Simulation summary

LAK on r2SCAN geometries run on amorphous oxide with a metal composition of In:Ga:Zn = 1:4:1, Zn atom (bonded to 5 O; 3.14 Å from the defect) at an O vacancy (charge 0; the missing O was bonded to 1 In, 2 Ga and 1 Zn; nearest metals Ga at 1.5 Å, Zn at 1.8 Å, In at 2.3 Å, Ga at 2.8 Å and Zn at 3.1 Å) (remark: such values missed their lab check; a learned potential made the glass) finished: ⁶⁷Zn quadrupole coupling constant (C_Q) = -19.9 MHz
DFT (r2SCAN) run on zircon (ZrSiO₄), N_O-P_Si complex, q = -2 finished: O Bader charge (mean of 2 atoms, 1.9 Å from defect centre) = -1.44 e, net Bader charge of one oxygen atom located 2.3 Å from the centre of the defect = -1.19 e, net Bader charge of one zirconium atom located 2.7 Å from the centre of the defect = 2.70 e, net Bader charge of one silicon atom located 2.9 Å from the centre of the defect = 3.12 e, net Bader charge of one zirconium atom located 2.9 Å from the centre of the defect = 2.67 e, O Bader charge (mean of 2 atoms, 3.1 Å from defect centre) = -1.46 e
RPBE//rev-vdW-DF2 run on reaction NiHCl* + H* → NiCl* + H₂* on Al-terminated Ni₂Al₃(101̄1) (remark: the saddle is only one stage's, and another may be higher; DFT didn't follow the whole path) finished: barrier height from the separately adsorbed reactants = 0.84 eV
DFT (PBEsol) run on β-Si3N4(0001) with 6.0 NH2 and 6.0 NH per nm², band of the Si-N stretch of NH2 bonded to Hf and Si (4 modes per cell) at the reacting site before the step N-H* + N-HfCl3* → (N)2HfCl2* + HCl (earlier: HfCl4 binds at N-H and loses Cl as HCl), 1.5 nm² cell (remark: such values missed their lab check in r2SCAN+rVV10) finished: intensity-weighted mean harmonic frequency = 785 cm⁻¹